DFT results

Calculations on Sr$_{3}$Au$_{4}$In$_{2}$ [C2/m, #12] with r²SCAN yield a Sr 4d contribution to N(E$_{F}$) in states per eV per Sr atom of 0.54, an Au 5d contribution to N(E$_{F}$) in states per eV per Au atom of 0.072, an In 5s contribution to N(E$_{F}$) in states per eV per In atom of 0.062 and an In 5p contribution to N(E$_{F}$) in states per eV per In atom of 1.02.
With r²SCAN, we obtain for Eu$_{2}$OCl$_{3}$ [C2/m, #12] an atomic volume of 24.6 Å³/atom.
Calculations on Ac3AuO6 [P2/m] with r²SCAN yield a distance to the convex hull of 0.0 meV atom⁻¹, an E$_{coh}$ per atom of 5.98 eV/atom, a density of 9.51 g/cm³ and a formation enthalpy with spin-orbit coupling of -2.881 eV/atom.
Calculations on KBiP2Se6 [P2_1] with r²SCAN+rVV10 yield a potassium 3p occupation number per atom of 6.0, a centre of gravity of the occupied K 3p states with respect to the top of the valence band of -12.88 eV, a bismuth 6s occupation number per atom of 2.0, a centre of gravity of the occupied Bi 6s states with respect to the top of the valence band of -10.23 eV, a bismuth 6p occupation number per atom of 2.2 and a phosphorus 3p occupation number per atom of 3.0.
With r²SCAN+rVV10, we obtain for C$_{10}$H$_{18}$N$_{4}$O$_{3}$ [Cmcm, #63] a m$_{h}$* (∥ a) of 0.79 m₀ and a m$_{h}$* along b of 24 m₀.
Calculations on Nb$_{3}$Mn$_{2}$Ru [P4/mmm, #123] with r²SCAN yield a Nb 4d contribution to N(E$_{F}$) in states per eV per Nb atom of 0.48, a Mn 3d contribution to N(E$_{F}$) in states per eV per Mn atom of 0.37 and a Ru 4d contribution to N(E$_{F}$) in states per eV per Ru atom of 0.42.
Calculations on VCr$_{5}$ [Cmmm, #65] with r²SCAN yield an atomic volume of 12.9 Å³/atom.
With r²SCAN, we obtain for Sc$_{5}$AuAl$_{4}$ [P4/mmm, #123] an imaginary part of the dielectric constant due to interband transitions at 0.5 eV of 37, an imaginary part of the dielectric constant due to interband transitions at 0.75 eV of 35, an imaginary part of the dielectric constant due to interband transitions at 1 eV of 28, an imaginary part of the dielectric constant due to interband transitions at 1.25 eV of 28, an imaginary part of the dielectric constant due to interband transitions at 1.5 eV of 31 and an imaginary part of the dielectric constant due to interband transitions at 2 eV of 23.
Calculations on CsLuZnTeSe$_{2}$ [Cmcm, #63] with r²SCAN+rVV10 yield a magnitude of C$_{Q}$(Lu) of 1002 MHz, a maximum lutetium nuclear quadrupole resonance (NQR) frequency of 212 MHz, a principal component of the electric field gradient at the zinc site of -2.98 ×10²¹ V/m², a Zn-site field-gradient asymmetry parameter of 0.88, a magnitude of C$_{Q}$(Zn) of 8.80 MHz and a maximum zinc nuclear quadrupole resonance (NQR) frequency of 2.37 MHz.
Calculations on Ba$_{2}$InGe [Amm2, #38] with r²SCAN yield an average QTAIM atomic volume of Ba of 33.2 Å^3, an average QTAIM atomic volume of In of 41.3 Å^3 and an average QTAIM atomic volume of Ge of 41.6 Å^3.
With r²SCAN, we obtain for NaBe$_{2}$GaCl$_{6}$ [C2/c, #15] a distance to the convex hull of 63 meV atom⁻¹, an E$_{coh}$ per atom of 3.47 eV/atom and a density of 2.37 g/cm³.
Calculations on C$_{11}$H$_{12}$OS$_{2}$ [P$\bar{1}$, #2] with HSE06 yield a calculated smallest direct band-gap energy E$_{g}$,dir of 3.18 eV and a bandgap calculated with spin–orbit coupling (SOC) of 3.12 eV.